{"compound": "beta-Si3N4", "space_group": "P63/m", "system": "vacancy of Si next to interstitial O, charge +3, spin 1/2, about C1 symmetry, nucleus: N with 1 N at 1.36 Å and 2 Si at 1.77 to 1.83 Å, 1.36 Å from the atom with the most spin", "method": "r²SCAN on HSE06 geometries", "remark": "in a test radical the isotropic part was over 25% off the all-electron value", "isotropic hyperfine parameter A_iso of ¹⁴N [MHz]": 5.93, "¹⁴N anisotropic hyperfine constant b (A∥ = a + 2b) [MHz]": 6.48}